| crystal | space group | system | method | lowest optical phonon at the zone centre (negative if imaginary) [cm⁻¹] |
|---|---|---|---|---|
| TiZn2Si | P4/mmm | +2% biaxial strain in the (001) plane, other dimensions held | DFT (LDA) | 150.5 |